Computed values

At the r²SCAN ΔSCF level, an O atom (neighbours Zn at 1.87 Å (which has 4 O), Zn at 1.99 Å (4 O), Zn at 2.06 Å (5 O), In at 2.24 Å (5 O)) in low-density amorphous structure of InGaZnO4 at 4.75 grams per cubic centimetre (undefected host, quenched structure no. 3) (remark: not checked against measurements; a learned potential made the glass) shows an O 1s XPS binding energy shift vs. the mean over O atoms in the defect-free film of -0.32 eV.